According to optB86b-vdW, BaIrGa2 [P63/mmc] has a D(E) averaged from about 0.4 eV below to about 0.4 eV above EF of 0.699 states/eV per atom.